With HSE06 on r²SCAN geometries, we obtain for the metal atom (of those within 4 Å) whose 1s level changes most at an O vacancy (charge +2) in indium zinc oxide (amorphous, 5 In per 1 Zn) (remark: such values missed their lab check, which had only other elements; a learned potential made the glass; some sites aren't minima in HSE06; some sites include a lasting rearrangement of the glass) an absolute value of C_Q(¹¹⁵In), averaged over the 4 sites with 6-fold oxygen coordination of 237 MHz.

Calculations on a metal with a share of the trapped electrons at an O vacancy (charge 0) in a-InGaZnO (In:Ga:Zn = 1:1:2) with r²SCAN (remark: such values missed their lab check, which had only other elements; a learned potential made the glass; some sites may ionize in a larger cell; some sites aren't minima in HSE06; some sites include a lasting rearrangement of the glass) yield a mean abs(C_Q) of ¹¹⁵In over 17 sites where the atom is In of 258 MHz, a min. absolute ¹¹⁵In QCC (C_Q, 17 In sites) of 91 MHz, a ¹¹⁵In C_Q magnitude (max. of 17 In sites) of 429 MHz, a ¹¹⁵In C_Q magnitude std. dev. (1σ, 17 In sites) of 102 MHz, an absolute value of C_Q(¹¹⁵In), averaged over the 12 sites with 4-fold oxygen coordination of 266 MHz and an absolute value of C_Q(¹¹⁵In), averaged over the 3 sites with 5-fold oxygen coordination of 173 MHz.

Calculations on a metal with a share of the trapped electrons at an O vacancy (charge 0) in a-InGaZnO (In:Ga:Zn = 1:2:1) with HSE06 on r²SCAN geometries (remark: such values missed their lab check, which had only other elements; a learned potential made the glass; some sites include a lasting rearrangement of the glass) yield an absolute value of C_Q(¹¹⁵In), averaged over the 4 sites with 5-fold oxygen coordination of 190 MHz.

Calculations on a metal with a share of the trapped electrons at interstitial H (charge -1; with two electrons trapped on metals) in a-InGaZnO (In:Ga:Zn = 1:3:6) with r²SCAN (remark: such values missed their lab check, which had only other elements; a learned potential made the glass; some sites may ionize in a larger cell; most sites include a lasting rearrangement of the glass; most sites are probably less stable than at charge +1) yield a mean abs(C_Q) of ¹¹⁵In over 17 sites where the atom is In of 299 MHz, a min. absolute ¹¹⁵In QCC (C_Q, 17 In sites) of 82 MHz, a ¹¹⁵In C_Q magnitude (max. of 17 In sites) of 437 MHz, a ¹¹⁵In C_Q magnitude std. dev. (1σ, 17 In sites) of 95 MHz, an absolute value of C_Q(¹¹⁵In), averaged over the 6 sites with 3-fold oxygen coordination of 353 MHz and an absolute value of C_Q(¹¹⁵In), averaged over the 10 sites with 4-fold oxygen coordination of 288 MHz.